Calculated properties

r²SCAN run on CuAu-I ordered InGaAs2, complex of H at an interstitial site and H at an interstitial site, In and Ga in alternate (001) planes (the real alloy is mostly random), charge 0, Cs symmetry, atom: the other of the defect's two H, with 1 H as neighbours finished: largest eigenvalue of the on-site force-constant matrix (all other atoms held fixed) = 33.1 eV/Å², on-site force constant along the intermediate principal axis (all other atoms fixed) = 0.72 eV/Å², self-force constant along the softest principal axis with the rest of the lattice frozen = 0.68 eV/Å², ΔZPE (H − D, harmonic approximation) = 53 meV
GGA-PBEsol run on lone W atom adsorbed on Ti(0001) with both in-plane lattice constants expanded by 1.5% (remark: functionals disagree on its spin) finished: adatom–surface-atom exchange energy = -1.463 eV
HSE06 on r2SCAN geometries run on 4H-SiC (P63mc) with S on 2.78% of the Si sites (1.3×10²¹ cm⁻³), periodic array of neutral dopants, site beside 4 C (hexagonal), at the undoped r2SCAN lattice, site symmetry m, no spin-orbit coupling (remark: not checked against measurements; another form is close in energy, and other methods may prefer it) finished: VBM shift upon doping, with host-core alignment = 0.036 eV, remaining spectral weight at the top of the valence band = 83 %, sulfur character of the valence band edge = 5.2 %, CBM shift upon doping, with host-core alignment = 0.012 eV, Bloch character retained by the conduction band edge = 72 %, CBM weight on S = 8.0 %
ωB97X-D3(BJ) run on gaseous NbH3(NH2NH)Cp finished: net dipole moment = 3.41 D
r2SCAN on r2SCAN+rVV10 geometries run on SnO2 (amorphous), reaction Sn-O + CH3OH → Sn-OCH3 + H-O of one molecule with one Sn-O bond, single typical site: bond length 2.11 Å, Sn under attack with 6 O neighbors, departing O with 3 Sn neighbors and angles to the bond of 104° and 104° (remark: the same calculation in r2SCAN+rVV10 missed its lab check on reaction energies; a learned potential made the glass; other bonds change too; the search is unsure in glasses with a metal; the molecule falls apart with no barrier; includes a lasting rearrangement of the glass) finished: energy of reaction from the separated gas molecule and glass, negative when energetically favored = 3.98 eV
r2SCAN+rVV10 run on short-circuited Mo(110)/Pca2_1-Hf0.5Zr0.5O2(001)/Mo(110) heterostructure, 8 cation planes thick, ordered alloy, bcc Mo strained to fit the film, abrupt single-domain model, polarization counted from cubic fluorite, with Ti in place of the metal of the electrode's first plane at its top interface, polarized toward the top interface, at the interface that the polarization points away from (remark: not checked against measurements) finished: areal density of O(film)–Mo(electrode) contacts = 18.9 per nm², closest O(film)···Mo(electrode) contact = 2.08 Å, ⟨d⟩ of O(film)–Mo(electrode) contacts = 2.19 Å, areal density of Zr(film)–Mo(electrode) contacts = 13.9 per nm², closest Zr(film)···Mo(electrode) contact = 2.93 Å, ⟨d⟩ of Zr(film)–Mo(electrode) contacts = 3.36 Å
HSE06 run on O vacancy near the interface of SiO2 on relaxed Si0.5Ge0.5(001), a-SiO2 side, 0.0 Å from interface 1, site with 2 Si nearest neighbors (remark: one site in one model; one charge is only metastable; this method missed its lab check) finished: E(0/-1) − E_V, with E_V of Si0.5Ge0.5 = 3.38 eV, (0/-1) charge transition level below the CBM of Si0.5Ge0.5 = -2.45 eV, 0/-1 trap level above the valence band edge of amorphous SiO2 = 7.65 eV, thermodynamic transition level (0/-1), energy below the conduction band minimum of amorphous SiO2 = -0.18 eV, E(0/-2) − E_V, with E_V of Si0.5Ge0.5 = 2.28 eV, (0/-2) charge transition level below the CBM of Si0.5Ge0.5 = -1.35 eV
r2SCAN ΔSCF run on wurtzite ZnO (P63mc), Ag on Zn's site next to Mg on Zn's site, charge -1, atom: O with 1 Mg at 1.91 Å, 2 Zn at 1.91 Å and 1 Ag at 2.28 Å, 1.9 Å from the defect (remark: such values missed their lab check) finished: O 1s core-level shift (CLS) referenced to the ideal bulk crystal = -1.18 eV, O 1s initial-state CLS vs. defect-free bulk = -1.24 eV, final-state contribution to the O 1s core-level shift relative to the perfect crystal = 0.06 eV
rev-vdW-DF2 run on gaseous W(C11H19N2)2(NtBu)O (C11H19N2 has SMILES CC(C)(C)c1cc(C(C)(C)C)[n-]n1), from the crystal with space group P-1, 2 formula units per primitive cell, hypothetical packing copied from the Mo analogue finished: permanent electric dipole moment (μ) = 2.84 D, mean distance between bonded tungsten and oxygen atoms = 1.740 Å, mean distance between bonded tungsten and nitrogen atoms = 2.091 Å
PW6B95-D3(BJ)//ωB97X-D3(BJ) run on the gas-phase protolysis WH2(CH3)4 + H2 → WH3(CH3)3 + CH4 (remark: the same calculation in ωB97M-V missed its lab check on activation energies) finished: 298 K activation enthalpy for the singlet channel measured from the separated-reactant asymptote = 52.7 kJ/mol
RPBE run on vacant O site near the junction of SiO2 with the (001) surface of Si, 0.1 Å into the Si from interface 1, total charge 0, reaction: Si-Si + HF → Si-F + H-Si (remark: one path at one site in one model; not checked against measurements) finished: E_a (forward) = 1.67 eV, backward barrier = 1.69 eV, reaction energy, ΔE = -0.02 eV
r2SCAN+rVV10 run on a-Si:H with C_H = 10 at.% (simulation cell: H12Si108), reaction Si-H + NH3 → Si-NH2 + H2 of one molecule with one Si-H bond, at one 1.5 Å bond picked for a low transition state, with the attacked Si bonded to H at 1.50, Si at 2.32, Si at 2.36 and Si at 2.37 Å, and the leaving H to 1 Si, at the transition state (remark: a learned potential made the glass; the highest of 2 saddles) finished: partial-Hessian imaginary frequency (remaining host atoms fixed) = 143 cm-1, Si···H separation of the attacked centre and the leaving atom = 1.76 Å, Si···N separation of the attacked centre and the guest molecule's N = 1.96 Å, separation of the migrating hydrogen from the molecule-derived nitrogen = 1.03 Å, distance d between the departing hydrogen and the hydrogen being transferred = 2.38 Å
DD-PBE0 on HSE06 geometries run on wurtzite AlN (P63mc), Tc on Al's site, charge -2, spin 2, about Cs symmetry, nucleus: Al with 4 N at 1.82 to 1.91 Å, 3.01 Å from the atom with the most spin, mean of 2 alike (remark: the isotropic part lacks core polarization) finished: ²⁷Al isotropic hyperfine coupling constant = 3.47 MHz, b(²⁷Al) = (A_∥ − A_iso)/2 = 0.46 MHz
r2SCAN on HSE06 geometries run on m-zirconium dioxide, vanadium replacing Zr, charge -1, spin 1, about C1 symmetry, nucleus: O with 3 Zr at 2.13 to 2.26 Å and 1 V at 2.19 Å, 2.19 Å from the atom with the most spin (remark: in a test radical the isotropic part was over 25% off the all-electron value) finished: ¹⁷O isotropic hyperfine coupling constant = 0.57 MHz, anisotropic ¹⁷O hyperfine coupling constant b (A∥ = a + 2b) = 1.04 MHz
r2SCAN ΔSCF run on 4H-silicon carbide (P63mc), complex of vanadium replacing Si and Ge replacing Si, 4H polytype, charge +1, on the Si site with 4 C at 1.89 to 1.90 Å and the Si site with 4 C at 1.88 to 1.89 Å, atom: C with 2 Si at 1.89 Å, 1 V at 1.92 Å and 1 Ge at 1.99 Å, 1.9 Å from the defect (remark: such values missed their lab check) finished: carbon 1s core-electron binding energy minus its value at the same site in the defect-free lattice = 0.52 eV, C 1s core-level binding energy shift relative to the average over C sites in the perfect crystal = 0.54 eV, initial-state term of ΔE_B(C 1s) (defective minus perfect crystal, same site) = 0.87 eV, final-state term of the C 1s CLS (referenced to the equivalent site in the defect-free bulk) = -0.35 eV
HSE06 run on HZO (Pc), complex of H at an interstitial site and the O vacancy, on the O sublattice with 1 Hf and 2 Zr neighbours, average bond length 2.11 Å, total magnetization 0 μB for q = -1 and 1 μB for q = -2, in a metastable structure at q = -1 (remark: such energies were too low in their lab check) finished: Franck-Condon photoionization energy for electron release from charge -2 = 1.55 eV
rev-vdW-DF2 run on CH3 on the Si-terminated PtSi(011) surface (axes b < a < c) with a precoverage of 17.7 Pt per nm², supercell area of 1.58 nm² finished: d_min(C–Pt), adsorbate C to surface Pt = 2.06 Å, C-H bond length of the adsorbed species = 1.10 Å
rev-vdW-DF2 run on Si2H6(ads) → SiH3SiH2(ads) + H(ads) on NbSi2(10-12) (Si termination, Cl precoverage 9.1 nm⁻²), supercell area of 1.53 nm² (remark: this method missed its lab check on clean surfaces' barriers; the surface itself rearranges; the layer rearranges into a lower form than its reference; the layer rearranges into a higher form than its reference, and a lower one may exist; an adsorbed state may be short-lived; the layer has a lower arrangement that the search missed; counts from the reactant's rearranged layer; the top may be too high, as its layer is in a higher form than the reactant's; the search may have missed a lower arrangement of the layer; may include a further rebuilding of the surface; the barrier may be far too high, as the top wasn't joined to the reactant; getting through the layer probably has a higher barrier; no saddle, as the path falls straight to the products) finished: proposed-path peak energy vs. separately adsorbed products = 0.92 eV
LAK on r2SCAN geometries run on amorphous In-Ga oxide (In:Ga = 1:2), O atom (bonded to 1 In and 2 Ga; 2.99 Å from the defect) at interstitial H (charge -1; as H on metal; nearest metals Ga at 1.5 Å, Ga at 2.8 Å, Ga at 3.0 Å, Ga at 3.3 Å and In at 3.4 Å) (remark: such values missed their lab check; a learned potential made the glass; usually not the lowest form at this charge) finished: ¹⁷O C_Q = 5.27 MHz
PBE0-D3(BJ)//ωB97X-D3(BJ) run on the gas-phase ligand exchange ZnCl2 + SiH2I2 → ZnClI + SiH2ClI (remark: not checked against measurements) finished: 298 K activation enthalpy for the singlet channel measured from the separated-reactant asymptote = 25.9 kJ/mol
r²SCAN run on germanium diffusion along the coincidence-site-lattice interface between copper (111) and titanium-terminated TiN(111), 4:3 coincidence cell, rotation angle 30°, TiN strained by -2.4% and -2.4% (remark: this method missed its lab check; an idealized interface; may depend on the cell's width) finished: diffusion barrier of the Ge interstitial or interstitialcy along [-101] = 0.54 eV, diffusion barrier of the Ge interstitial or interstitialcy along [1-21] = 0.54 eV
HSE06 on r2SCAN geometries run on initially bare Ge(100), with buckled dimers (p(2×2)), then modified (added HF: 4.7 per nm²), recoil ejection of H from the surface, kick along the outward normal to the H atom, which has 1 H-Ge bond to the surface and lies 0.16 Å below the highest atom, 1.28 nm² cell at 0 K (remark: the same calculation in r2SCAN missed its lab check on differences between elements' cohesive energies) finished: ΔE for removal of neutral H to infinity (all atoms frozen) = 3.25 eV
GGA-PBEsol run on amorphous Si3N4 surface carrying 4.3 × 10¹⁴ NH2/cm² and 4.3 × 10¹⁴ NH/cm², band of the umbrella of CH3 bonded to N (6 modes per cell) at the reacting site after the step N-H* + Hf(NMe2)4 → N-Hf(NMe2)3* + HNMe2, 1.2 nm² surface cell (remark: not checked against measurements; one small patch, and a learned potential made the glass; the product may have lower forms) finished: per-cell infrared absorption intensity for light polarized normal to the surface = 4.3 km/mol
r²SCAN run on bixbyite indium(III) oxide, complex of Hf replacing In and Al replacing In, +1 charge state, at the In site coordinated by 6 O (2.18 Å) and the one coordinated by 6 O (2.13–2.23 Å) (remark: such values missed their lab check) finished: initial-state ΔBE(O 1s) vs. defect-free crystal (single atom at r = 0.8 Å from defect center) = 0.23 eV, initial-state ΔBE(O 1s) vs. defect-free crystal (single atom at r = 2.4 Å from defect center) = 0.09 eV, O 1s binding energy shift from the defect-free crystal in the initial-state approximation, for one atom 2.5 Å from the defect centre (lower value of 2 site types at this distance) = 0.39 eV, initial-state ΔE_B(O 1s) w.r.t. perfect crystal (one atom at r = 2.5 Å from defect center, higher-valued of 2 site types at this r) = 0.50 eV, initial-state ΔBE(O 1s) vs. defect-free crystal (single atom at r = 2.6 Å from defect center) = 0.06 eV, initial-state ΔBE(O 1s) vs. defect-free crystal (single atom at r = 2.9 Å from defect center) = 0.12 eV